Calculated properties

ionizing collision of an electron with a free AlO(OH) molecule producing Al(OH) + O⁺ + 2e | r2SCAN-D4//ωB97X-D3(BJ) (remark: not checked against measurements) | thermochemical reaction threshold ΔE(0 K) 18.22 eV
gas-phase dissociative ionization e⁻ + SiMe2(tBu) → SiMe2 + tBu⁺ + 2 e⁻ | B2GP-PLYP-D3(BJ)//ωB97X-D3(BJ) (remark: not checked against measurements) | thermochemical reaction threshold ΔE(0 K) 9.02 eV
the gas-phase ion-pair formation e⁻ + tBuCOOH → tBu⁺ + HOCO⁻ + e⁻, parent molecule: pivalic acid | PBE0-D3(BJ)//ωB97X-D3(BJ) (remark: not checked against measurements) | thermochemical reaction threshold ΔE(0 K) 9.10 eV
gas-phase dissociative ionization e⁻ + InMe2(NMe2) → InMe2⁺ + NMe2 + 2 e⁻ | ωB97M-V//ωB97X-D3(BJ) (remark: not checked against measurements) | thermochemical reaction threshold ΔE(0 K) 8.51 eV
gas-phase dissociative ionization e⁻ + VO(OiPr)3 → V(OiPr)3⁺ + O + 2 e⁻ | r2SCAN-D4//ωB97X-D3(BJ) (remark: not checked against measurements) | thermochemical reaction threshold ΔE(0 K) 12.70 eV
the gas-phase dissociative electron attachment e⁻ + MoO2I2 → MoOI2 + O⁻ | ωB97M-V//ωB97X-D3(BJ) (remark: not checked against measurements; unsure, as CCSD(T) disagrees) | thermochemical reaction threshold ΔE(0 K) 4.20 eV
dissociative electron attachment to gas-phase SOBr yielding Br⁻ and SO | r2SCAN-D4//ωB97X-D3(BJ) (remark: not checked against measurements) | thermochemical reaction threshold ΔE(0 K) -1.36 eV
the gas-phase dissociative electron attachment e⁻ + AlH(OSiMe3) → AlH⁻ + OSiMe3 | ωB97M-V//ωB97X-D3(BJ) (remark: not checked against measurements) | thermochemical reaction threshold ΔE(0 K) 4.05 eV
gas-phase dissociative ionization e⁻ + Si(NMe2)(OMe)2 → Si(NMe2)(OMe) + OCH3⁺ (rearranged) + 2 e⁻ | r2SCAN-D4//ωB97X-D3(BJ) (remark: not checked against measurements) | thermochemical reaction threshold ΔE(0 K) 10.24 eV
gas-phase dissociative electron attachment e⁻ + ZrCl4(NHMe2) → ZrCl3(NHMe2)⁻ + Cl | ωB97M-V//ωB97X-D3(BJ) (remark: not checked against measurements; a ground state's spin is unsure; spin-contaminated) | thermochemical reaction threshold ΔE(0 K) 3.90 eV
gas-phase electron–AlH2(SiH3) collision process yielding the AlH(SiH3)⁺ fragment ion, a neutral H atom and 2 free electrons | CCSD(T)//ωB97X-D3(BJ) (remark: not checked against measurements) | thermochemical reaction threshold ΔE(0 K) 10.12 eV
gas-phase electron–B(CF3)Cl2 collision process yielding the B(CF3)Cl⁺ fragment ion, a neutral Cl atom and 2 free electrons | ωB97M-V//ωB97X-D3(BJ) (remark: not checked against measurements) | thermochemical reaction threshold ΔE(0 K) 13.36 eV
the gas-phase dissociative electron attachment e⁻ + SiMe3(OPh) → SiMe2(OPh)⁻ + CH3 | r2SCAN-D4//ωB97X-D3(BJ) (remark: not checked against measurements) | thermochemical reaction threshold ΔE(0 K) 2.45 eV
SiH(OH)⁻ formation through loss of neutral OH in DEA to gaseous SiH(OH)2 | ωB97M-V//ωB97X-D3(BJ) (remark: not checked against measurements) | thermochemical reaction threshold ΔE(0 K) 3.58 eV
the gas-phase dissociative electron attachment e⁻ + RhClBr2 → RhBr2 + Cl⁻ | PBE0-D3(BJ)//ωB97X-D3(BJ) (remark: not checked against measurements; a ground state's spin is unsure) | thermochemical reaction threshold ΔE(0 K) -1.38 eV
gas-phase dissociative electron attachment e⁻ + MoCl(NCMe)2 → MoCl(NCMe)⁻ + MeCN, NCMe: acetonitrile | PBE0-D3(BJ)//ωB97X-D3(BJ) (remark: not checked against measurements) | thermochemical reaction threshold ΔE(0 K) -0.49 eV